DFT results

gas-phase reaction [BH2(SMe)]2 → 2 BH2(SMe) by ωB97M(2)//PBE0-D3(BJ) (remark: not checked against measurements) => 298 K dissociation enthalpy 81.5 kJ/mol
H-covered Ge(001)-2×1 with one B atom in place of the first atom's dimer partner, reaction H* + H* → H2(g) (recombinative desorption) at neighbouring atoms of two dimers in one row (Ge-H and Ge-H), hydrogen-free boron atom, 2.56 nm² lateral cell by r2SCAN+rVV10 (remark: this method missed its lab check on barriers) => E_act 1.60 eV, reverse barrier from the adsorbed products 0.16 eV
amorphous indium gallium zinc oxide with an atomic ratio of In:Ga:Zn = 2:1:1, O atom (bonded to 3 In; 3.10 Å from the defect) at interstitial H (charge -1; as H on metal; nearest metals Zn at 1.6 Å, In at 1.8 Å, In at 3.2 Å, In at 3.4 Å and Ga at 3.5 Å) by DFT (r2SCAN) (remark: such values missed their lab check; a learned potential made the glass; usually not the lowest form at this charge; includes a lasting rearrangement of the glass) => electric quadrupole coupling constant C_Q of the O-17 nucleus 4.01 MHz, EFG tensor asymmetry 0.54
amorphous indium gallium zinc oxide with an atomic ratio of In:Ga:Zn = 5:1:3, O atom (bonded to 2 In and 1 Ga at 1.83 to 2.20 Å), sample 1, generated by quenching, no defect introduced by r2SCAN with semicore states (remark: such values missed their lab check; a learned potential made the glass) => electric quadrupole coupling constant C_Q of the O-17 nucleus 4.49 MHz
BOCl⁻ + Cl dissociation channel of isolated BOCl₂⁻ by ωB97M-V//ωB97X-D3(BJ) (remark: not checked against measurements) => ΔE_diss(0 K) 5.10 eV
amorphous In-Ga oxide (In:Ga = 1:1), O atom (neighbours Ga at 1.95 Å (which has 5 O), In at 2.08 Å (5 O), In at 2.27 Å (6 O), In at 2.39 Å (6 O)), defect-free, quenched sample 2, 1 eV broadening, energy scale calibrated to ZnO's measured peak by r2SCAN with a full core hole (remark: not checked against measurements; a learned potential made the glass) => O K-edge XAS peak cross-section (1st of 3 peaks) 1.05 Mb, O K-edge XANES peak height (absolute cross section, 2nd of 3 peaks) 0.82 Mb, O K-edge XANES intensity at the top of peak 3 of 3 (as a cross section) 0.62 Mb
aqueous-phase reaction of the OH⁻ anion with the cyclic silicon nitride cluster Si(OH)₂NH(SiH₂NH)₂ that breaks the Si–N bond of Si(OH)₂-NH, plus 3 explicit H2O, etchant conc. 1 M, proceeding associatively by ωB97M-V/C-PCM//B3LYP-D4 (remark: this method missed its lab check) => ΔG(separated reactants → reactant complex) at 25 °C 0.5 kJ/mol, Gibbs free energy change at 25 °C from the separated reactants to transition state 1 (Si-O bond-forming step) 43.6 kJ/mol, Gibbs free energy change for forming the intermediate adduct from the separated reactants at 25 °C 24.3 kJ/mol, Gibbs energy change from the separated reactants to transition state 2 (Si–N bond scission accompanied by 2 hydrogen transfers) at 25 °C 50.0 kJ/mol, Gibbs free energy of the product complex relative to the separated reactants at 25 °C -45.8 kJ/mol
wurtzite ZnO in P63mc, N on O's site next to a vacancy of O, charge -1, Cs symmetry, atom: the defect's N, with 4 Zn as neighbours by DFT (r2SCAN) => highest single-atom vibrational wavenumber with all other atoms frozen 597 1/cm, Einstein wavenumber along the intermediate principal axis (all other atoms fixed) 596 1/cm, lowest principal Einstein frequency of the atom with the rest of the lattice held fixed 563 1/cm
one Mg atom filling a monovacancy 3.8 Å beneath the Ir(100) surface by rev-vdW-DF2 (remark: this method missed its lab check on pure metals; the real surface reconstructs, unlike this one) => substitution energy of Mg for Ir relative to bulk Mg and bulk Ir -0.55 eV
F/NH-terminated β-Si₃N₄(0001) (6.0 F/nm², 6.0 NH/nm²) after adsorption of 1.3 HF/nm², simulation cell with a 1.50 nm² cross-section parallel to the surface by r2SCAN+rVV10 (remark: a rebuilt layer, which a real surface needn't reach; from a provisional projection) => ⟨ICOHP⟩ of intact N–Si back bonds before modification (lifted surface N bearing 1 added H) -8.78 eV, post-modification average ICOHP of the intact back-bonds to Si from a raised surface N coordinated to 1 added H -9.43 eV
B/La co-substituted wurtzite AlN with cation-site fractions of 4.17% B and 4.17% La, zero pressure, one Al₄₄B₂La₂N₄₈ SQS, single-domain state by hybrid DFT (HSE06) (remark: the same calculation in r2SCAN+rVV10 missed its lab check) => piezoelectric strain coefficient d33 5.8 pm/V, piezoelectric strain coefficient d31 -2.4 pm/V, piezoelectric strain coefficient d15 -3.7 pm/V, d33,f (clamped film, along c) 4.32 pm/V
a shorted capacitor of wurtzite Al0.75Sc0.25N (0001) between Ta-ended TaC(111) electrodes, 8 cation planes thick, ordered alloy with zigzag chains of the rarer cation, rock-salt TaC strained to fit the film, abrupt single-domain model by PBEsol with a finer k-mesh on r2SCAN+rVV10 geometries (remark: the same calculation in r2SCAN+rVV10 missed its lab check; includes any change in the interface's bonding) => n-type Schottky barrier for P away from the electrode relative to P toward it 0.85 eV
zinc-blende GaAs in F-43m, V on Ga's site, neutral, 2 unpaired electrons by DFT (PBEsol) (remark: from a small supercell, whose images affect the defect strongly) => diagonal element of the isotropic on-site force-constant matrix of V 11.9 eV/Å²
short-circuited Ag(111)/ZrO₂(001)/Ag(111) capacitor with a polar Pca2_1 film, 8 cation layers, mismatch taken up by straining the fcc Ag, abrupt interfaces, no domain walls, P = 0 taken at cubic fluorite by PBEsol with a finer k-mesh on r2SCAN+rVV10 geometries (remark: the same calculation in r2SCAN+rVV10 missed its lab check; the electrode is strained by up to 5.3%; includes any change in the interface's bonding) => n-type Schottky barrier for P away from the electrode relative to P toward it 0.16 eV
bare Mo(110) surface, N atom (bonded to 2 C and Zr) of intact adsorbed Zr(NMe2)4, areal coverage of 0.89 per square nanometer by r2SCAN ΔSCF on r2SCAN+rVV10 geometries (remark: not checked against measurements; the hole is probably overscreened in this small cell; a charge-transfer final state, so the main line may lie higher) => N 1s core-electron binding energy shift ΔCEBE relative to N with 2 C and Zr as bonded neighbours in Zr(NMe2)4 vapour, after adding the work function of the surface without the adsorbate 0.02 eV, final-state (screening) part of the N 1s shift (relative to N bonded to 2 C and Zr in gaseous Zr(NMe2)4, after adding the adsorbate-free surface's work function) -1.61 eV
amorphous indium gallium zinc oxide with an atomic ratio of In:Ga:Zn = 1:1:4, Zn atom (bonded to 4 O and 1 H; to 4 O without the defect; 1.74 Å from the defect) at interstitial H (charge -1; as H on metal; nearest metals Zn at 1.7 Å, Zn at 1.7 Å, In at 2.8 Å, Ga at 3.0 Å and Zn at 3.4 Å) by HSE06 on r2SCAN geometries (remark: such values missed their lab check; a learned potential made the glass; usually not the lowest form at this charge; the sign means little, as η is near 1) => ⁶⁷Zn C_Q 23.8 MHz
TiBr₄* → TiBr₃* + Br* on Si-terminated C54-TiSi₂(111) with 10.3 Cl/nm² preadsorbed, 1.36 nm² of surface per periodic cell by optB88-vdW//rev-vdW-DF2 (remark: the same calculation in rev-vdW-DF2 missed its lab check on clean surfaces' barriers; the surface itself rearranges; the layer rearranges into a lower form than its reference; it may split as it lands; the layer has a lower arrangement that the search missed; the saddle has no imaginary mode on a rigid slab; counts from the reactant's rearranged layer; the top may be too high, as its layer is in a higher form than the reactant's; may include a further rebuilding of the surface) => forward barrier Ea,fwd, referenced to the adsorbed reactant 0.97 eV
cubic V (vanadium) in Im3̄m, interstitial nitrogen (Nᵢ) diffusion by DFT (r2SCAN) (remark: this method missed its lab check on diffusivities; run without spin, though r2SCAN would give the crystal moments) => Em (3D diffusion, without ZPE) 1.49 eV, 3D migration energy barrier Em with zero-point correction 1.46 eV
amorphous indium gallium zinc oxide with an atomic ratio of In:Ga:Zn = 5:1:6, O atom (neighbours In at 2.06 Å (which has 6 O), In at 2.07 Å (5 O), Zn at 2.25 Å (5 O), In at 2.27 Å (6 O)), defect-free quenched configuration #1, spectral broadening 1 eV, measured ZnO peak used as the energy calibration standard by LAK with a full core hole on r2SCAN geometries (remark: such values missed their lab check; a learned potential made the glass) => O K-edge onset energy (σ = 0.25 Mb) 531.82 eV, center of mass of the O K-edge XAS spectrum between 528 and 548 eV 538.22 eV, O K-edge NEXAFS peak position (1st of 3) 534.1 eV, O K-edge absorption peak energy (2nd of 3 peaks) 538.3 eV, E_peak (O K-edge absorption, peak 3 of 3) 539.7 eV
a regular Si-Si bond near the interface of Si4O5N2 on Si(001), 0.1 Å into the amorphous Si4O5N2 from interface 2, total charge 0, reaction: among the atoms of Si-Si + H2O, a step that breaks Si-Si and O-H and forms Si-H, Si-O and Si-H by DFT (r2SCAN) (remark: one path at one site in one model; a more direct path may be much lower; not checked against measurements) => Ea,fwd 2.04 eV, back-reaction barrier, Eb,rev 0.66 eV
w-GaN:B with B at 8.33% of cation sites, (0001) film, equibiaxial strain +2%, one SQS realization, cell contents Ga₄₄B₄N₄₈ by DFT (r2SCAN) (remark: the same calculation in r2SCAN+rVV10 missed its lab check) => ε∞,⊥ 5.55, high-frequency dielectric constant parallel to the c axis 5.55
a regular Hf-O bond near the interface of amorphous HfO2 on amorphous In2O3, 2.0 Å into the amorphous HfO2 from interface 1, total charge 0, reaction: Hf-O + H2O → Hf-OH + H-O by DFT (r2SCAN) (remark: one path at one site in one model; the bonds that change differ from those named; may include a change elsewhere in the stack; not checked against measurements) => Ea,fwd 1.32 eV, back-reaction barrier, Eb,rev 1.36 eV, energy of reaction (final minus initial state) -0.05 eV
gas-phase electron-impact dissociative ionization GaO + e⁻ → Ga⁺ + O + 2e⁻ by PBE0-D3(BJ)//ωB97X-D3(BJ) (remark: not checked against measurements) => thermochemical threshold at 0 K 10.07 eV
amorphous indium gallium zinc oxide with an atomic ratio of In:Ga:Zn = 4:1:1, Ga atom (neighbours O at 1.85, 1.86, 1.93 and 2.24 Å; H at 1.69 Å; nearest metal In at 3.08 Å; 1.69 Å from the defect) at an O vacancy holding one H (charge +1; as H on metal; the missing O was bonded to 2 In and 2 Ga; nearest metals Ga at 1.8 Å, Ga at 2.0 Å, In at 2.3 Å, In at 2.4 Å and Ga at 3.4 Å) by r2SCAN ΔSCF (remark: not checked against measurements; a learned potential made the glass; without the cell's charged background, about 0.2 eV higher per unit of positive charge) => gallium 2p core-level binding energy minus its mean value in the film without defects 0.53 eV
Al(N(CH3)2)3 adsorbed on Al-terminated θ-CuAl2(001) by optB88-vdW//rev-vdW-DF2 (remark: the same calculation in rev-vdW-DF2 missed its lab check) => ΔE_ads (negative for stable adsorption) -2.80 eV, energy of formation from Al(s), CH₄(g), NH₃(g) and H₂(g) 1.83 eV
O vacancy with added F near the interface of HfO2/SiO2 on Si0.75Ge0.25(001) strained to Si, a-SiO₂ region, distance d = 0.1 Å from interface 1, SiO₂ on the top Si₀.₇₅Ge₀.₂₅(001) face by HISS (remark: one site in one model; the same calculation in HSE06 missed its lab check) => (+1/-1) charge transition level above the VBM of Si₀.₇₅Ge₀.₂₅ 0.77 eV
interstitial O in amorphous In-Ga-Zn oxide (In:Ga:Zn = 2:3:1), at a site where it rests at charge 0 as a peroxide ion, with O bonded to Ga at 1.97 Å, In at 2.33 Å, In at 2.58 Å, and O bonded to In at 2.29 Å, In at 2.43 Å by HSE06 (relaxed in HSE06) (remark: a learned potential made the glass; not checked against measurements, and a related check on crystals missed; one site in one model) => effective U parameter (correlation energy) -0.60 eV
layered hexagonal Al₀.₇₅Sc₀.₂₅N held planar, containing substitutional oxygen on 12.5% of anion sites compensated by vacancies on 4.17% of cation sites, zero external stress, random alloy modelled by one Al₃₄Sc₁₂N₄₂O₆ SQS by r2SCAN+rVV10 (remark: not checked against measurements) => unit-cell dimension a 3.402 Å, lattice constant c 4.217 Å
intermediate complex in the ligand exchange HfF₄ + SiH₂Cl₂ → HfHF₃ + SiHCl₂F in the gas phase, spin singlet, original and newly formed bonds coexisting by PW6B95-D3(BJ)//ωB97X-D3(BJ) (remark: not checked against measurements) => ΔH_298 with respect to the isolated reactants 57.2 kJ/mol
gas-phase dissociative ionization e⁻ + IrCp(C2H4)2 → IrCp(C2H4) + C2H4⁺ + 2 e⁻ by ωB97M-V//ωB97X-D3(BJ) (remark: not checked against measurements) => thermochemical threshold at 0 K 12.35 eV
HfO₂ (hafnium oxide), primary knock-on oxygen atom, baddeleyite-type monoclinic phase with a < b < c and β = 99°, 192-atom cell, T = 0 K, one run, primary knock-on atom bonded to 4 Hf, launched with 20.6 eV at ~3° off [1̄00] and 43° from head-on with a bonded neighbour, aimed to miss the O atom 2.2 Å ahead by 1.2 Å by r2SCAN molecular dynamics (remark: may be off, as a trajectory didn't conserve energy well) => time at which the potential energy reaches its maximum 59.5 fs, PKA displacement magnitude Δr at maximum E_pot 3.01 Å, closest approach between any two hafnium atoms in the cell 3.03 Å, shortest Hf-O interatomic distance in the supercell during the trajectory 1.60 Å, closest approach between any two oxygen atoms in the cell 1.64 Å
isolated neutral Ga–Sr diatomic system, lowest electronic state found, relative to the separated-atom limit by scalar-relativistic LDA (remark: not checked against measurements) => interatomic potential at 2 Å 2.970 eV, interatomic potential at 2.2 Å 1.011 eV, interatomic potential at 2.4 Å 0.007 eV, interatomic potential at 2.6 Å -0.425 eV